Simulation summary

| Crystal | Space group | System | Functional | Remark | A_iso(²⁹Si) [MHz] | Silicon-29 dipolar hyperfine coupling constant (A∥ − A_iso)/2 [MHz] |
|---|---|---|---|---|---|---|
| diamond cubic elemental silicon | - | defect pair of substitutional C and substitutional Pt, charge -1, spin 1/2, about Cs symmetry, nucleus: Si with 4 Si at 2.35 to 2.37 Å, 6.02 Å from the atom with the most spin, mean of 2 alike | DD-PBE0 on HSE06 geometries | the isotropic part lacks core polarization | -31.3 | -3.64 |
| quartz (silicon(IV) oxide) | No. 154 | Au interstitial, charge 0, spin 1/2, about C1 symmetry, nucleus: Si with 4 O at 1.62 to 1.71 Å and 1 Au at 2.42 Å, 2.42 Å from the atom with the most spin | PBEsol on HSE06 geometries | this charge is never the stable one; the isotropic part lacks core polarization | -42.6 | -5.51 |
| 4H-carborundum | - | carbon–silicon divacancy, 4H polytype, charge +1, spin 3/2, on the hexagonal site of C and the hexagonal site of Si, about C3v symmetry, nucleus: Si with 4 C at 1.84 to 1.90 Å, 1.84 Å from the atom with the most spin, mean of 6 alike | DD-PBE0 on HSE06 geometries | a state with opposed spins is lower; not HSE06's ground state; the isotropic part lacks core polarization | 9.95 | 0.17 |
| β-trisilicon tetranitride | - | Ti interstitial, charge 0, spin 1, about Ci symmetry, nucleus: Si with 4 N at 1.72 to 1.75 Å, 2.8 Å from the atom with the most spin, mean of 2 alike | r2SCAN on HSE06 geometries | this charge is never the stable one; the isotropic part lacks core polarization | -1.82 | -1.26 |